Computed values

Compound, Space group, Case, Method, Remark, Result
Rh7Ga, Fm-3m, "neutral B interstitial, 32-atom cell, Ga-rich", r2SCAN+SOC, doubtful, defect formation enthalpy ΔHf 0.27 eV
YScPd2Ga2 (11-20) surface, No. 164, 8.8 Å film, vdW-DF3-opt1, -, electronic DOS in a window of about ±0.2 eV centered on the Fermi energy 0.863 states/eV per atom
LaRu2Si2N, No. 139, "Ge_Si, 10% Ge", r²SCAN, -, electronic DOS in a window of about ±0.4 eV centered on the Fermi energy 0.335 states/eV per atom
CaSn2Bi2, Cmcm, "neutral Bi vacancy (next to 4 Bi, 4 Ca and 4 Sn), 30-atom cell", MS-B86bl, -, electronic DOS in a window of about ±0.4 eV centered on the Fermi energy 0.483 states/eV per atom